[HSE06 on r²SCAN+rVV10 geometries] polar Pca2₁ HfO₂ with cation-site fractions of 12.5% Gd and 12.5% Nb, zero stress, single Hf₂₄Gd₄Nb₄O₆₄ SQS, homogeneous polarization switching via Pbcm, O ions crossing the cation planes (remark: not checked against measurements): polarization switching barrier = 158.3 meV per formula unit
[LDA] wurtzite AlN with Ca on 25% of the cation sites and Zr on 25% of the cation sites, stress-free, one quasi-random Al24Ca12Zr12N48 cell, lowest unconstrained path found for polarization reversal in 48 formula units (remark: not checked against measurements): polarization switching barrier = 23.1 meV per formula unit
[HSE06 on r²SCAN+rVV10 geometries] polar Pca2₁ phase of HfO₂ with 3.12 cat.% Sr and compensating vacancies on 1.56% of O sites, (111)-oriented film at -2% biaxial strain, single Hf₃₁SrO₆₃ special quasirandom structure, lowest unconstrained polarization-switching path found for 32 formula units (remark: not checked against measurements): polarization switching barrier = 26.7 meV per formula unit
[r²SCAN] polar Pca2₁ phase of Hf₀.₅Zr₀.₅O₂ with 6.25 cat.% Y and compensating vacancies on 1.56% of O sites, (001) film with εxx = εyy = -1% in the film plane, one Hf₁₅Zr₁₅Y₂O₆₃ SQS supercell, all polar units switched together via the tetragonal phase (remark: not checked against measurements): polarization switching barrier = 46.1 meV per formula unit, ΔE between final and initial polarization states, E_final − E_initial, with dopants kept on their original sites = 17.2 meV per formula unit, Psp (half the switching charge along c) = 50.0 μC/cm²
[PBEsol] polar Pca2₁ phase of Hf₀.₅Zr₀.₅O₂ with 6.25 cat.% La and compensating vacancies on 1.56% of O sites, (001) film with εxx = εyy = 0% in the film plane, one Hf₁₅Zr₁₅La₂O₆₃ SQS supercell, all polar units switched together via the tetragonal phase (remark: not checked against measurements; the tetragonal structure is distorted): polarization switching barrier = 51.6 meV per formula unit, ΔE between final and initial polarization states, E_final − E_initial, with dopants kept on their original sites = 37.5 meV per formula unit, Psp (half the switching charge along c) = 47.1 μC/cm²
[r²SCAN+rVV10] wurtzite GaN alloyed with Y at 8.33% of the cation sites, +1% biaxially strained (0001) film, disorder represented by a single Ga₄₄Y₄N₄₈ SQS, concerted polarization flip through the flat-layered hexagonal structure (remark: not checked against measurements): polarization switching barrier = 461.3 meV per formula unit, ΔE between final and initial polarization states, E_final − E_initial, with dopants kept on their original sites = 0.3 meV per formula unit
[HSE06 on r²SCAN+rVV10 geometries] polar Pca2₁ phase of Hf₀.₅Zr₀.₅O₂ with 9.38 cat.% Ni and compensating vacancies on 4.69% of O sites, cell relaxed to zero stress, single Zr₁₅Hf₁₄Ni₃O₆₁ SQS, lowest-energy polarization inversion path found with no imposed uniformity, 32 f.u. (remark: not checked against measurements): polarization switching barrier = 51.3 meV per formula unit
[r²SCAN] polar Pca2₁ phase of Hf₀.₅Zr₀.₅O₂ with 6.25 cat.% Ce, biaxially strained (+1%) (001) film, single Hf₁₅Zr₁₅Ce₂O₆₄ SQS, coherent polarization reversal, O-crossing path through Pbcm (cation planes traversed) (remark: not checked against measurements): polarization switching barrier = 166.6 meV per formula unit, ΔE between final and initial polarization states, E_final − E_initial, with dopants kept on their original sites = 0.1 meV per formula unit, Psp (half the switching charge along c) = 71.7 μC/cm²
[r²SCAN] Hf₀.₅Zr₀.₅O₂ in the polar orthorhombic Pca2_1 structure with La replacing 6.25% and Ge replacing 3.12% of the cations, charge-balanced by vacancies on 1.56% of the O sites, cell relaxed to zero stress, single Zr₁₅Hf₁₄La₂GeO₆₃ SQS, lowest-energy polarization inversion path found with no imposed uniformity, 32 f.u. (remark: not checked against measurements): polarization switching barrier = 24.1 meV per formula unit
[PBEsol] polar orthorhombic (Pca21) Hf0.5Zr0.5O2 with Sc on 12.5% of the cation sites and Ta on 12.5% of the cation sites, stress-free, one quasi-random Hf12Zr12Sc4Ta4O64 cell, uniform polarization reversal through the tetragonal structure (remark: not checked against measurements): polarization switching barrier = 67.3 meV per formula unit, ΔE between final and initial polarization states, E_final − E_initial, with dopants kept on their original sites = -1.0 meV per formula unit, Psp (half the switching charge along c) = 55.0 μC/cm²
[r²SCAN] polar Pca2₁ ZrO₂ with cation-site fractions of 3.12% Lu and 3.12% Nb, zero stress, single Zr₃₀LuNbO₆₄ SQS, homogeneous polarization switching via Pbcm, O ions crossing the cation planes (remark: not checked against measurements): polarization switching barrier = 142.1 meV per formula unit, ΔE between final and initial polarization states, E_final − E_initial, with dopants kept on their original sites = 0.2 meV per formula unit, Psp (half the switching charge along c) = 68.0 μC/cm²
[r²SCAN+rVV10] polar Pca2₁ phase of Hf₀.₅Zr₀.₅O₂ with 6.25 cat.% Al and compensating vacancies on 1.56% of O sites, (111)-oriented film at -1% biaxial strain, single Hf₁₅Zr₁₅Al₂O₆₃ special quasirandom structure, lowest unconstrained polarization-switching path found for 32 formula units (remark: not checked against measurements): polarization switching barrier = 21.9 meV per formula unit
[LDA] polar orthorhombic (Pca21) HfO2, (101) film at -2% biaxial strain, uniform polarization reversal with oxygen crossing the cation planes, through Pbcm (remark: not checked against measurements): polarization switching barrier = 143.7 meV per formula unit, Psp (half the switching charge along c) = 66.0 μC/cm²
[HSE06 on r²SCAN+rVV10 geometries] polar orthorhombic (Pca21) ZrO2 with Ba on 3.12% of the cation sites and compensating vacancies on 1.56% of the O sites, (001) film at -1% biaxial strain, one quasi-random Zr31BaO63 cell, lowest unconstrained path found for polarization reversal in 32 formula units (remark: not checked against measurements): polarization switching barrier = 32.9 meV per formula unit
[PBEsol] wurtzite-type AlN with zinc substituted on 25% and zirconium on 25% of the cation sites, cell relaxed to zero stress, single Al₂₄Zn₁₂Zr₁₂N₄₈ SQS, lowest-energy polarization inversion path found with no imposed uniformity, 48 f.u. (remark: not checked against measurements): polarization switching barrier = 56.0 meV per formula unit
[HSE06 on r²SCAN+rVV10 geometries] polar Pca2₁ ZrO₂ with cation-site fractions of 6.25% Gd and 6.25% Nb, zero stress, single Zr₂₈Gd₂Nb₂O₆₄ SQS, homogeneous polarization switching via Pbcm, O ions crossing the cation planes (remark: not checked against measurements): polarization switching barrier = 152.3 meV per formula unit
[HSE06 on r²SCAN+rVV10 geometries] wurtzite-type GaN with zinc substituted on 25% and silicon on 25% of the cation sites, zero stress, single Ga₂₄Zn₁₂Si₁₂N₄₈ SQS, homogeneous polarization switching via the nonpolar h-BN-like phase (remark: not checked against measurements): polarization switching barrier = 496.1 meV per formula unit
[HSE06 on r²SCAN+rVV10 geometries] polar Pca2₁ phase of HfO₂ with 3.12 cat.% Ca and compensating vacancies on 1.56% of O sites, (111) film with εxx = εyy = +3% in the film plane, one Hf₃₁CaO₆₃ SQS supercell, all polar units switched together via the tetragonal phase (remark: not checked against measurements; the tetragonal structure is no minimum here, so the path may pass by others): polarization switching barrier = 33.4 meV per formula unit
[LDA] Nb-doped polar orthorhombic (Pca2_1) ZrO₂ with Nb on 12.5% of the cation sites and compensating vacancies on 3.12% of the cation sites, zero stress, one Zr₂₇Nb₄O₆₄ SQS supercell, coherent switching path through the t-phase (remark: not checked against measurements; the tetragonal structure is distorted): polarization switching barrier = 39.6 meV per formula unit, ΔE between final and initial polarization states, E_final − E_initial, with dopants kept on their original sites = 5.1 meV per formula unit, Psp (half the switching charge along c) = 58.6 μC/cm²
[PBEsol] polar orthorhombic (Pca21) Hf0.5Zr0.5O2 with Gd on 6.25% of the cation sites and Ta on 6.25% of the cation sites, stress-free, one quasi-random Hf14Zr14Gd2Ta2O64 cell, uniform polarization reversal through the tetragonal structure (remark: not checked against measurements; probably an upper bound): polarization switching barrier = 48.2 meV per formula unit
[LDA] polar orthorhombic (Pca21) ZrO2 with Sr on 3.12% of the cation sites and compensating vacancies on 1.56% of the O sites, (111) film at -2% biaxial strain, one quasi-random Zr31SrO63 cell, uniform polarization reversal with oxygen crossing the cation planes, through Pbcm (remark: not checked against measurements): polarization switching barrier = 115.2 meV per formula unit, ΔE between final and initial polarization states, E_final − E_initial, with dopants kept on their original sites = -1.5 meV per formula unit, Psp (half the switching charge along c) = 62.7 μC/cm²
[LDA] polar Pca2₁ ZrO₂ with cation-site fractions of 6.25% In and 6.25% Nb, cell relaxed to zero stress, single Zr₂₈In₂Nb₂O₆₄ SQS, lowest-energy polarization inversion path found with no imposed uniformity, 32 f.u. (remark: not checked against measurements; its saddle is one of uniform reversal): polarization switching barrier = 34.4 meV per formula unit
[HSE06 on r²SCAN+rVV10 geometries] polar orthorhombic (Pca21) Hf0.5Zr0.5O2 with Si on 6.25% of the cation sites and uncompensated vacancies on 3.12% of the O sites, stress-free, one quasi-random Hf15Zr15Si2O62 cell, uniform polarization reversal with the polar and spacer layers swapping roles (remark: not checked against measurements; the polar phase is strongly distorted): polarization switching barrier = 37.0 meV per formula unit
[LDA] polar orthorhombic (Pca21) HfO2 with In on 3.12% of the cation sites and Nb on 3.12% of the cation sites, stress-free, one quasi-random Hf30InNbO64 cell, lowest unconstrained path found for polarization reversal in 32 formula units (remark: not checked against measurements): polarization switching barrier = 59.1 meV per formula unit
[r²SCAN+rVV10] polar Pca2₁ phase of Hf₀.₅Zr₀.₅O₂ with 9.38 cat.% Ca and compensating vacancies on 4.69% of O sites, cell relaxed to zero stress, single Zr₁₅Hf₁₄Ca₃O₆₁ SQS, lowest-energy polarization inversion path found with no imposed uniformity, 32 f.u. (remark: not checked against measurements; a more distorted form of the stress-free polar phase is lower): polarization switching barrier = 0.1 meV per formula unit
[r²SCAN+rVV10] wurtzite GaN alloyed with B at 6.25% of the cation sites, cell relaxed to zero stress, single Ga₄₅B₃N₄₈ SQS, lowest-energy polarization inversion path found with no imposed uniformity, 48 f.u. (remark: not checked against measurements): polarization switching barrier = 119.7 meV per formula unit
[r²SCAN] GaN (wurtzite), Hf content 6.25% of cation sites, compensating cation vacancies 2.08% of cation sites, zero stress, single Ga₄₄Hf₃N₄₈ SQS, homogeneous polarization switching via the nonpolar h-BN-like phase (remark: not checked against measurements): polarization switching barrier = 387.3 meV per formula unit, ΔE between final and initial polarization states, E_final − E_initial, with dopants kept on their original sites = 2.1 meV per formula unit, Psp (half the switching charge along c) = 127.6 μC/cm²
[r²SCAN] polar orthorhombic (Pca21) HfO2 with Y on 6.25% of the cation sites and F on 3.12% of the anion sites, stress-free, one quasi-random Hf30Y2O62F2 cell, uniform polarization reversal with oxygen crossing the cation planes, through Pbcm (remark: not checked against measurements): polarization switching barrier = 172.2 meV per formula unit, ΔE between final and initial polarization states, E_final − E_initial, with dopants kept on their original sites = 0.0 meV per formula unit, Psp (half the switching charge along c) = 67.3 μC/cm²
[r²SCAN+rVV10] polar Pca2₁ phase of HfO₂ with 12.5 cat.% Er and compensating vacancies on 3.12% of O sites, cell relaxed to zero stress, single Hf₂₈Er₄O₆₂ SQS, lowest-energy polarization inversion path found with no imposed uniformity, 32 f.u. (remark: not checked against measurements; its saddle is one of uniform reversal): polarization switching barrier = 35.8 meV per formula unit
[HSE06 on r²SCAN+rVV10 geometries] wurtzite AlN alloyed with B at 25% of the cation sites, cell relaxed to zero stress, single Al₃₆B₁₂N₄₈ SQS, lowest-energy polarization inversion path found with no imposed uniformity, 48 f.u. (remark: not checked against measurements): polarization switching barrier = 60.2 meV per formula unit
[r²SCAN] polar Pca2₁ ZrO₂ with cation-site fractions of 3.12% Gd and 3.12% Ta, cell relaxed to zero stress, single Zr₃₀GdTaO₆₄ SQS, lowest-energy polarization inversion path found with no imposed uniformity, 32 f.u. (remark: not checked against measurements): polarization switching barrier = 32.6 meV per formula unit
[r²SCAN+rVV10] polar orthorhombic (Pca21) ZrO2 with Ga on 6.25% of the cation sites, Sc on 6.25% of the cation sites and compensating vacancies on 3.12% of the O sites, stress-free, one quasi-random Zr28Ga2Sc2O62 cell, uniform polarization reversal with the polar and spacer layers swapping roles (remark: not checked against measurements; the polar phase is strongly distorted): polarization switching barrier = 45.0 meV per formula unit, ΔE between final and initial polarization states, E_final − E_initial, with dopants kept on their original sites = 43.9 meV per formula unit, Psp (half the switching charge along c) = 39.3 μC/cm²